Simulation summary

According to LDA, MgO<sub>6</sub>SnZn<sub>4</sub> in Cm (remark: doubtful: the cell and its end members may not have kept one structure) has an energy of mixing from MgZn2O3 and SnZn2O3 in the Cm structure of 21.89 meV/atom.